Simulation summary

Task: estimate the r²SCAN result for the indium arsenide InAs (F-43m, cubic) (in uniaxial strain normal to (110), lateral lattice held) (remark: not checked against measurements).
Answer: uniaxial-strain ideal strength σ_ideal at the first Cauchy stress maximum 11.3 GPa, nominal tensile strain at the stress maximum 24 % and ideal strength σ_max normalised to the longitudinal elastic modulus 0.111

Task: estimate the PBEsol result for NbN (Fm-3m) (in uniaxial strain normal to (110), lateral lattice held) (remark: not checked against measurements; in r2SCAN the structure is unstable, or nearly so, even before it's strained; earlier instabilities weren't tested).
Answer: uniaxial-strain ideal strength σ_ideal at the first Cauchy stress maximum 51.4 GPa and nominal tensile strain at the stress maximum 33 %